First-principles data

ωB97X-D3(BJ) run on gas-phase addition Mo((CH3)3CN)2Cl2 + SiH4 → Mo((CH3)3CNH)((CH3)3CN)(SiH3)Cl2 finished: entropy of activation at 298 K with respect to the free reactants (singlet channel, 1 bar standard state) = -156.5 J/(mol K), vibrational zero-point component of Δ‡H on the singlet PES referenced to the separated reactants = 3.1 kJ mol⁻¹
ωB97X-D3(BJ) run on gas-phase abstraction pathway from CoH(PF3)4 + H to Co(PF3)4 + H2 finished: ΔS‡ (298 K, 1 bar, doublet path, vs. separated reactants) = -66.0 J/(mol K), zero-point energy correction to the activation enthalpy from separated reactants (doublet pathway) = 8.4 kJ mol⁻¹
ωB97X-D3(BJ) run on the gas-phase insertion SiCl(CH3)3 + GeH2 → CH3Si(CH3)2GeH2Cl finished: entropy of activation at 298 K with respect to the free reactants (singlet channel, 1 bar standard state) = -162.7 J/(mol K), vibrational zero-point component of Δ‡H on the singlet PES referenced to the separated reactants = 10.6 kJ mol⁻¹
ωB97X-D3(BJ) run on gas-phase oxidative addition Mo(EtCp)2 + HCl → MoH(EtCp)2Cl finished: transition-state entropy relative to the separated reactants at 298 K and 1 bar for the triplet pathway = -146.7 J/(mol K), ZPE(TS) − ZPE(separated reactants) for the triplet channel = 4.0 kJ mol⁻¹
ωB97X-D3(BJ) run on gas-phase reaction Hf(CH3O)(MeCp)2(CH3) + cyclo[OSiH2OSiH2OSiH2] → Hf(OSiH2OSiH2OSiH2OCH3)(MeCp)2(CH3), second reactant: a molecular model of a siloxane ring of three Si; surface modeled: silica finished: entropy of activation at 298 K with respect to the free reactants (singlet channel, 1 bar standard state) = -237.8 J/(mol K), vibrational zero-point component of Δ‡H on the singlet PES referenced to the separated reactants = 15.8 kJ mol⁻¹
PBE0-D3(BJ) run on the gas-phase reaction Al(CH3)Cl2 → AlCl + CH3Cl (remark: the same calculation in ωB97M-V missed its lab check on main-group barriers) finished: ΔS‡ at 298 K and 1 bar for one step = 7 J/(mol K)
ωB97X-D3(BJ) run on vapor-phase ligand metathesis of GeCl4 with Ga(CH3)3 giving GeCl3CH3 and Ga(CH3)2Cl finished: entropy of activation at 298 K with respect to the free reactants (singlet channel, 1 bar standard state) = -181.5 J/(mol K), vibrational zero-point component of Δ‡H on the singlet PES referenced to the separated reactants = 8.1 kJ mol⁻¹